Computed values

1. tetragonal BaLaCuO4 (I4mm, #107), Cd_Cu, 1 in 5: HSE06 (remark: doubtful: the average over energy may be far from the value at the Fermi level itself, and can even change the other way) N(E) within ~0.4 eV of EF 0.166 states/eV per atom
2. Hf5Si3 (P-31m), Ba substituting for Hf (15-fold site), 1 in 30: HSE06 N(E) within ~0.4 eV of EF 0.383 states/eV per atom
3. hexagonal Y2ScGa6(10-10) (P6/mmm, #191), 12.7 Å film: r2SCAN computed electronic band gap 0.0 eV
4. cubic V3SbRh12 (Im-3m, #229): r2SCAN E_form -0.4 eV per atom
5. Mg2PbS3 (P-3m1), (11-20) surface, 5.7 Å film: r²SCAN+D3(BJ) valence band maximum below the vacuum level 4.6 eV
6. rhombohedral PtAgCu2(11-20) (R-3m, #166), 6.8 Å film: PBEsol surface energy per unit area 1.8 J/m2
7. Mg2PdBi (P4/mmm), (110) surface, 9.3 Å film: r2SCAN mean NN distance 2.802 angstrom, slab thickness d between the centres of the outermost atoms 7.706 angstrom, separation of the closest pair of atoms 2.561 angstrom
8. orthorhombic TaCo2B4 (Immm, #71): LDA (remark: doubtful: it includes the strain energy of another functional's geometry) E_form -0.6 eV per atom